Simulation summary

Formula, Space group, Functional, Remark, Bulk modulus B0 [GPa]
AgIrRh4Ni2Al8, Imm2, PET-OMat-S (machine-learned potential), -, 169
Ta6Al7, R-3m, PET-OMat-S (machine-learned potential), -, 153
cesium gallium sulfide (CsGa₅S₈), "C2/m, No. 12", MACE-MPA-0 (machine-learned potential), doubtful: it relaxed to a cell whose proportions differ from the given one's by over 8%, 14
Ag-Cu-Al compound Ag₄CuAl₅, "P4/mmm, No. 123", MACE-MPA-0 (machine-learned potential), -, 85
Hf₂S₅TaTe, "P3m1, No. 156", r2SCAN+rVV10, -, 37
Ti-Mo-Co compound TiMo₄Co, "C2/m, No. 12", EAM (force field), -, 188
Mg-Zr-Pd compound MgZrPd₂, "P6₃/mmc, No. 194", HSE06, -, 127
Ta-Mo compound Ta₇Mo, "P4/mmm, No. 123", SevenNet-0 (machine-learned potential), -, 205